Simulation summary

r2SCAN+rVV10 gives the (021) surface of Zn3Sn2P4Te in F222 (remark: may be polar) a surface energy of 0.86 J/m².